When Ti substituting for Al at the coincidence interface of Al3Sc(111) with Ti(0001) (one solute atom per 0.87 nm², matched at 1:4 surface cells, rotated by 0°, Ti strained by -1.6% and -1.6%) is calculated with DFT (PBEsol) (remark: the same calculation in r2SCAN missed its lab check; an idealized interface, with no sites tried inside the Ti; the conductor would break within itself first), the Δ(2γ_int) per solute atom in the Rice-Wang model, solute on the Al₃Sc fracture surface (negative = embrittling) is 0.05 eV. We ran DFT (PBEsol) on bcc Mo symmetric tilt Σ9 (114)/[11̄0] GB with Li solute (one solute atom per 0.84 nm²) (remark: only its sign in r2SCAN was checked against measurements) and found that its Rice-Wang ΔW_sep per solute, no solute migration to a better surface site after cleavage (< 0 embrittling) is -1.22 eV. We ran r2SCAN meta-GGA on sigma-5 (210)[001] symmetric tilt grain boundary in fcc Rh with Pd impurity (one solute atom per 0.81 nm²) (remark: only its sign was checked against measurements; the host has moments that may be an artifact) and found that its Rice-Wang change in cleavage work per impurity atom (negative when embrittling), impurity at its minimum-energy site on either cleaved surface is -0.38 eV and its W_sep(segregated) − W_sep(clean), solute at the lowest-energy site on either fracture surface is -0.08 J/m^2. When S at the coincidence interface of Cu(111) with β-Si3N4(0001) (one solute atom per 0.50 nm², matched at 9:1 surface cells, rotated by 0°, Si3N4 strained by -0.3% and -0.3%) is calculated with DFT (PBEsol) (remark: the same calculation in r2SCAN missed its lab check; an idealized interface, with no sites tried inside the Si3N4; the conductor would break within itself first; the fracture surfaces are metastable; holds only for this coverage, as the guest rebuilds the face; includes a transfer of charge that parted faces wouldn't have), the Δ(2γ_int) per solute atom in the Rice-Wang model, solute on the Si₃N₄ fracture surface (negative = embrittling) is -1.04 eV. When Ni-site Zn at the [11̄0] symmetric tilt Σ3 (111) grain boundary in CsCl-type NiAl (one solute atom per 0.57 nm²) is calculated with DFT (PBEsol) (remark: not checked against measurements; the fracture surfaces are metastable), the Rice-Wang ΔW_sep per solute, no solute migration to a better surface site after cleavage (< 0 embrittling) is -0.86 eV. We ran r²SCAN+rVV10 on Sb substituting for Si at the coincidence interface of tetragonal MoSi₂(110) with bilayer graphene (one solute atom per 0.71 nm², matched at 4:13 surface cells, rotated by 13.9°, graphene strained by 2.1% and 1.8%) (remark: the same calculation in r2SCAN missed its lab check; an idealized interface, with no sites tried inside the graphene) and found that its Rice-Wang strengthening energy η per solute atom (η < 0 for embrittlement, solute on the graphene side after separation) is 3.29 eV and its per-area change in the work of separation for a solute on the graphene fracture surface is 0.75 J/m^2. We ran DFT (PBEsol) on Al substituting for Co at the coincidence interface of Si-terminated CoSi2(111) with bcc Ta(110) (one solute atom per 1.22 nm², matched at 5:8 surface cells, rotated by 24.7°, Ta strained by 0.5% and -1.5%) (remark: the same calculation in r2SCAN missed its lab check; an idealized interface, with no sites tried inside the Ta; the conductor would break within itself first) and found that its Δ(2γ_int) per solute atom in the Rice-Wang model, solute on the CoSi₂ fracture surface (negative = embrittling) is -0.89 eV. We ran DFT (PBEsol) on bcc W symmetric tilt Σ9 (114)/[11̄0] GB with N solute (one solute atom per 0.85 nm²) (remark: only its sign in r2SCAN was checked against measurements) and found that its Rice-Wang change in cleavage work per impurity atom (negative when embrittling), impurity at its minimum-energy site on either cleaved surface is -1.24 eV. We ran DFT (PBEsol) on the fcc Al Σ19(331)[11̄0] STGB containing a solute Ti atom (one solute atom per 0.87 nm²) (remark: only its sign in r2SCAN was checked against measurements; may depend on the cell's size) and found that its Rice-Wang change in cleavage work per impurity atom (negative when embrittling), impurity at its minimum-energy site on either cleaved surface is 0.01 eV. We ran rev-vdW-DF2 on Zr at the coincidence interface of Mo(110) with two sheets of graphene (one solute atom per 1.12 nm², matched at 16:22 surface cells, rotated by 6.2°, graphene strained by -0.1% and -2.6%) (remark: the same calculation in r2SCAN missed its lab check; an idealized interface, with no sites tried inside the graphene) and found that its change in Griffith work of interfacial separation per solute atom (Rice-Wang, negative if embrittling), solute on the molybdenum fracture surface is 0.63 eV. When Ag impurity at the coincidence-matched Ru(0001)/Ta(110) (bcc) heterointerface (one solute atom per 0.76 nm², matched at 6:5 surface cells, rotated by 19.5°, Ta strained by 0.2% and -1.8%) is calculated with DFT (PBEsol) (remark: the same calculation in r2SCAN missed its lab check; an idealized interface, with no sites tried inside the Ta; the conductor would break within itself first), the change in Griffith work of interfacial separation per solute atom (Rice-Wang, negative if embrittling), solute on the ruthenium fracture surface is -1.11 eV. When interfacial In in the Ru(0001)/β-Si₃N₄(0001) coincidence-lattice supercell (one solute atom per 1.58 nm², matched at 25:3 surface cells, rotated by 30°, Si3N4 strained by 2.6% and 2.6%) is calculated with r2SCAN meta-GGA (remark: this method missed its lab check; an idealized interface, with no sites tried inside the Si3N4; may not be fully relaxed; the fracture surfaces are metastable), the change in Griffith work of interfacial separation per solute atom (Rice-Wang, negative if embrittling), solute on the ruthenium fracture surface is -1.08 eV and the segregation-induced change in ideal work of fracture per unit area, solute ending up on the Ru fracture surface is -0.11 J/m^2. When Ti in place of Al at the Σ = 9 (221) symmetric tilt grain boundary (tilt axis [11̄0]) in CsCl-type RuAl (one solute atom per 0.80 nm²) is calculated with r2SCAN meta-GGA (remark: not checked against measurements; the fracture surfaces are metastable), the Rice-Wang ΔW_sep per solute, no solute migration to a better surface site after cleavage (< 0 embrittling) is 0.32 eV, the change in the Griffith work of interfacial separation due to the solute (solute left at the site where cleavage finds it) is 0.06 J/m^2 and the E_seg^FS (substitutional in bulk RuAl → as-cleaved surface site, negative = bound) is 0.38 eV. We ran DFT (PBEsol) on Rh at the (10-12)[1-210] symmetric tilt grain boundary in hcp Ru (one solute atom per 0.69 nm²) (remark: only its sign in r2SCAN was checked against measurements) and found that its Rice-Wang ΔW_sep per solute, no solute migration to a better surface site after cleavage (< 0 embrittling) is -0.08 eV.